First-principles data

formula & space group & functional & result \\
\hline
CoAl5 & Pmma & r2SCAN meta-GGA & 3d orbital population per Co atom (occupied states) 8.1; barycentre of the filled part of the Co 3d band referenced to the Fermi energy -2.06 eV; 3p orbital population per Al atom (occupied states) 2.1; barycentre of the filled part of the Al 3p band referenced to the Fermi energy -4.12 eV \\
Ir$_2$Ga$_{13}$ & P$\bar{1}$, triclinic & r2SCAN meta-GGA & 5d orbital population per Ir atom (occupied states) 8.0; barycentre of the filled part of the Ir 5d band referenced to the Fermi energy -3.41 eV; 4s orbital population per Ga atom (occupied states) 1.1; barycentre of the filled part of the Ga 4s band referenced to the Fermi energy -6.31 eV; 4p orbital population per Ga atom (occupied states) 1.9; barycentre of the filled part of the Ga 4p band referenced to the Fermi energy -4.26 eV \\